[r2SCAN] Fr3Cm(PO4)2 (space group P-3m1): E_above_hull = 9 meV/atom, density = 6.89 g/cm3, M_tot = 0.00 μB per formula unit, ΔH_f (incl. SOC) = -2.662 eV atom⁻¹
[r2SCAN] TmRu2Si2 (space group I4/mmm): worst-axis ρ_0λ = 15.7 ×10⁻¹⁶ Ω m²
[r²SCAN+rVV10] BaCa3Pd (space group I4mm): Im ε_inter at ħω = 0.5 eV = 65, Im ε_inter at ħω = 0.75 eV = 47, Im ε_inter at ħω = 1 eV = 28, Im ε_inter at ħω = 1.25 eV = 20, Im ε_inter at ħω = 1.5 eV = 13, Im ε_inter at ħω = 2 eV = 7.6
[r2SCAN] La2Cu3Si3 (space group Amm2): optical dielectric constant (real part, 633 nm) = 4.0, ε″(633 nm) = 16
[r²SCAN+rVV10] Tl2MgCdBr6 (space group R-3): EFG V_zz (Cd) = 1.33 ×10²¹ V/m², η of the EFG at Cd = 0.00, EFG V_zz (Br) = 19.1 ×10²¹ V/m², η of the EFG at Br = 0.14, magnitude of the Br quadrupole coupling constant = 142 MHz, highest ν_NQR(Br) = 71.4 MHz
[r2SCAN] MgGeWO6 (space group P-31c): Pugh's ductility index (B/G) = 1.94, longitudinal sound velocity = 6.05 km/s, transverse speed of sound = 3.35 km/s, Debye sound velocity v_D = 3.73 km/s, characteristic Debye temperature Θ = 503 K, κ_min = 1.5 W/m·K
[r²SCAN+U] MgMn3TiO8 (space group P1): VB1–VB2 splitting in the spin channel of the VBM = 0.10 eV
[r2SCAN] Sr3CaHf4O12 (space group Pm): elastic stiffness C44 = 99.4 GPa, elastic stiffness C55 = 105 GPa, elastic stiffness C66 = 92.9 GPa, elastic stiffness C15 = -2.1 GPa, elastic stiffness C25 = -3.2 GPa, elastic stiffness C35 = -5.1 GPa